Calculated properties

Q: What does r2SCAN + SOC give for In$_2$BrCl [Amm2, #38]?
A: The energy separation of the spin-split valence bands is 50 meV and the magnitude of the conduction-band spin splitting is 5 meV.

Q: What does r2SCAN + SOC give for Rb$_2$TlBi [P2$_1$/m, #11]?
A: The energy separation of the spin-split valence bands is 0.00 meV, the α (VB spin splitting) is 0.00 eV Å, the magnitude of the conduction-band spin splitting is 0.00 meV and the conduction-band spin-splitting constant α is 0.00 eV Å.

Task: estimate the r2SCAN + SOC result for Sr$_2$TeSe [R3m, #160].
Answer: energy separation of the spin-split valence bands 0.00 meV, magnitude of the conduction-band spin splitting 0.00 meV and conduction-band spin-splitting constant α 0.07 eV Å

Q: What does r2SCAN + SOC give for C$_{12}$H$_{14}$BrNO$_2$ [P2$_1$, #4]?
A: The energy separation of the spin-split valence bands is 2 meV and the magnitude of the conduction-band spin splitting is 0.00 meV.

Task: estimate the r2SCAN + SOC result for Ca$_5$SiO$_4$(AsO$_4$)$_2$ [P2$_1$2$_1$2$_1$, #19].
Answer: energy separation of the spin-split valence bands 0.00 meV and magnitude of the conduction-band spin splitting 0.00 meV

Task: estimate the r2SCAN + SOC result for Sr$_4$Nb$_2$O$_9$ [C2/c, #15].
Answer: energy separation of the spin-split valence bands 0.00 meV, α (VB spin splitting) 0.00 eV Å, magnitude of the conduction-band spin splitting 0.00 meV and conduction-band spin-splitting constant α 0.00 eV Å

Q: What does r2SCAN + SOC give for SrSn2F6 [C2/c]?
A: The energy separation of the spin-split valence bands is 0.00 meV, the α (VB spin splitting) is 0.00 eV Å, the magnitude of the conduction-band spin splitting is 0.00 meV and the conduction-band spin-splitting constant α is 0.00 eV Å.

Q: What does r2SCAN + SOC give for NaAtO$_3$ [Pnma, #62]?
A: The energy separation of the spin-split valence bands is 0.00 meV, the α (VB spin splitting) is 0.00 eV Å, the magnitude of the conduction-band spin splitting is 0.00 meV and the conduction-band spin-splitting constant α is 0.00 eV Å.

Task: estimate the r2SCAN + SOC result for C14H14Sn [P-1].
Answer: energy separation of the spin-split valence bands 0.00 meV, α (VB spin splitting) 0.00 eV Å, magnitude of the conduction-band spin splitting 0.00 meV and conduction-band spin-splitting constant α 0.00 eV Å

Q: What does r2SCAN + SOC give for NaZnHSe [R$\bar{3}$m, #166]?
A: The energy separation of the spin-split valence bands is 0.00 meV, the α (VB spin splitting) is 0.00 eV Å, the magnitude of the conduction-band spin splitting is 0.00 meV and the conduction-band spin-splitting constant α is 0.00 eV Å.

Q: What does r2SCAN + SOC give for Mg5O(OH)8 [P-3m1]?
A: The energy separation of the spin-split valence bands is 0.00 meV, the α (VB spin splitting) is 0.00 eV Å, the magnitude of the conduction-band spin splitting is 0.00 meV and the conduction-band spin-splitting constant α is 0.00 eV Å.

Q: What does r2SCAN + SOC give for TlBiGeS$_3$ [P2$_1$/m, #11]?
A: The energy separation of the spin-split valence bands is 0.00 meV, the α (VB spin splitting) is 0.00 eV Å, the magnitude of the conduction-band spin splitting is 0.00 meV and the conduction-band spin-splitting constant α is 0.00 eV Å.

Task: estimate the r2SCAN + SOC result for LuInO$_3$ [P6$_3$cm, #185].
Answer: energy separation of the spin-split valence bands 0.00 meV and magnitude of the conduction-band spin splitting 0.00 meV

Q: What does r2SCAN + SOC give for Ca$_3$Al$_3$SbSi$_2$O$_{14}$ [P321, #150]?
A: The energy separation of the spin-split valence bands is 11 meV and the magnitude of the conduction-band spin splitting is 0.00 meV.

Q: What does r2SCAN + SOC give for Ac2TeS2 [P-3m1]?
A: The energy separation of the spin-split valence bands is 0.00 meV, the α (VB spin splitting) is 0.00 eV Å, the magnitude of the conduction-band spin splitting is 0.00 meV and the conduction-band spin-splitting constant α is 0.00 eV Å.

Q: What does r2SCAN + SOC give for monoclinic NaLiHgSe2 [C2/m]?
A: The energy separation of the spin-split valence bands is 0.00 meV, the α (VB spin splitting) is 0.00 eV Å, the magnitude of the conduction-band spin splitting is 0.00 meV and the conduction-band spin-splitting constant α is 0.00 eV Å.

Q: What does r2SCAN + SOC give for BaLaON [Pmc2$_1$, #26]?
A: The energy separation of the spin-split valence bands is 11 meV, the α (VB spin splitting) is 0.08 eV Å and the magnitude of the conduction-band spin splitting is 0.00 meV.

Q: What does r2SCAN + SOC give for Ba$_2$In$_2$O$_5$ [Pmm2, #25]?
A: The energy separation of the spin-split valence bands is 0.00 meV, the magnitude of the conduction-band spin splitting is 0.00 meV and the conduction-band spin-splitting constant α is 0.05 eV Å.

Q: What does r2SCAN + SOC give for CaSiO$_3$ [C2/m, #12]?
A: The energy separation of the spin-split valence bands is 0.00 meV, the α (VB spin splitting) is 0.00 eV Å, the magnitude of the conduction-band spin splitting is 0.00 meV and the conduction-band spin-splitting constant α is 0.00 eV Å.

Q: What does r2SCAN + SOC give for Tl2Nb3Br9 [C2/m]?
A: The energy separation of the spin-split valence bands is 0.00 meV, the α (VB spin splitting) is 0.00 eV Å, the magnitude of the conduction-band spin splitting is 0.00 meV and the conduction-band spin-splitting constant α is 0.00 eV Å.

Task: estimate the r2SCAN + SOC result for Tl$_2$ThSnTe$_4$ [P2/m, #10].
Answer: energy separation of the spin-split valence bands 0.00 meV, α (VB spin splitting) 0.00 eV Å, magnitude of the conduction-band spin splitting 0.00 meV and conduction-band spin-splitting constant α 0.00 eV Å

Q: What does r2SCAN + SOC give for C8H17N5O2 [P-1]?
A: The energy separation of the spin-split valence bands is 0.00 meV, the α (VB spin splitting) is 0.00 eV Å, the magnitude of the conduction-band spin splitting is 0.00 meV and the conduction-band spin-splitting constant α is 0.00 eV Å.

Task: estimate the r2SCAN + SOC result for C$_{14}$H$_{14}$O$_3$S [P$\bar{1}$, #2].
Answer: energy separation of the spin-split valence bands 0.00 meV, α (VB spin splitting) 0.00 eV Å, magnitude of the conduction-band spin splitting 0.00 meV and conduction-band spin-splitting constant α 0.00 eV Å

Q: What does r2SCAN + SOC give for BS [R3m, #160]?
A: The energy separation of the spin-split valence bands is 0.00 meV and the magnitude of the conduction-band spin splitting is 0.00 meV.

Task: estimate the r2SCAN + SOC result for CuInS2 [Pnma].
Answer: energy separation of the spin-split valence bands 0.00 meV, α (VB spin splitting) 0.00 eV Å, magnitude of the conduction-band spin splitting 0.00 meV and conduction-band spin-splitting constant α 0.00 eV Å

Q: What does r2SCAN + SOC give for CsRb2H3 [P-3m1]?
A: The energy separation of the spin-split valence bands is 0.00 meV, the α (VB spin splitting) is 0.00 eV Å, the magnitude of the conduction-band spin splitting is 0.00 meV and the conduction-band spin-splitting constant α is 0.00 eV Å.

Task: estimate the r2SCAN + SOC result for C$_5$H$_8$AgBrN$_2$ [C2/c, #15].
Answer: energy separation of the spin-split valence bands 0.00 meV, α (VB spin splitting) 0.00 eV Å, magnitude of the conduction-band spin splitting 0.00 meV and conduction-band spin-splitting constant α 0.00 eV Å

Task: estimate the r2SCAN + SOC result for Ag$_3$CuCl$_4$ [I$\bar{4}$2m, #121].
Answer: energy separation of the spin-split valence bands 0.00 meV, magnitude of the conduction-band spin splitting 0.00 meV and conduction-band spin-splitting constant α 0.07 eV Å

Q: What does r2SCAN + SOC give for CsAgLaCl$_5$ [C2/c, #15]?
A: The energy separation of the spin-split valence bands is 0.00 meV, the α (VB spin splitting) is 0.00 eV Å, the magnitude of the conduction-band spin splitting is 0.00 meV and the conduction-band spin-splitting constant α is 0.00 eV Å.

Q: What does r2SCAN + SOC give for C$_{28}$H$_{24}$HgN$_2$O$_2$S$_2$ [P$\bar{1}$, #2]?
A: The energy separation of the spin-split valence bands is 0.00 meV, the α (VB spin splitting) is 0.00 eV Å, the magnitude of the conduction-band spin splitting is 0.00 meV and the conduction-band spin-splitting constant α is 0.00 eV Å.

Q: What does r2SCAN + SOC give for Zn3InGaO6 [R3m]?
A: The energy separation of the spin-split valence bands is 0.00 meV and the magnitude of the conduction-band spin splitting is 0.00 meV.

Task: estimate the r2SCAN + SOC result for Li$_2$GeO$_3$ [C2/m, #12].
Answer: energy separation of the spin-split valence bands 0.00 meV, α (VB spin splitting) 0.00 eV Å, magnitude of the conduction-band spin splitting 0.00 meV and conduction-band spin-splitting constant α 0.00 eV Å